DFT results

When ReSnO5 [Amm2, No. 38] is calculated with SCAN, the largest spin moment on one atom is 0.000 μB.
We ran DFT (PBE) on NiAs-type PtSb [P63/mmc] (-2% biaxial strain in the (11-20) plane) and found that its density of states within about 0.2 eV of the Fermi level is 0.445 states/eV per atom, its energy relative to the unstrained cell is 9.792 meV/atom and its mean in-plane stress, positive in tension is -3.768 GPa.
When Ta2O5 [C2/m, No. 12] (relaxed from C2/m) is calculated with DFT-LDA, the energy of formation is -3.14 eV per atom. In the lab, Ta2O5 (phase not stated) shows a formation enthalpy of -2062 kJ/mol.
We ran rVV10+U on Mn2OSe [P-4m2, No. 115] ((001) in-plane biaxial strain of -1%) and found that its largest spin moment on one atom is 4.294 μB.
When FeCo [Pm-3m, No. 221] is calculated with DFT (PBEsol), the elastic Debye temperature is 505.0 K.
When In2B3N5 [Fmm2, No. 42] (at 1 GPa) is calculated with HSE06@PBE, the calculated smallest direct gap is 3.610 eV.
When PbVO3 [P4mm] (+2.25% biaxial strain in the (001) plane, other dimensions held) is calculated with r2SCAN meta-GGA, the mean electron mass is 4.09 electron masses.
When Sn6Cu2Pd3Co [P-3m1, No. 164] is calculated with SevenNet-l3i5 (machine-learned potential), the volume is 19.5 Å³ per atom.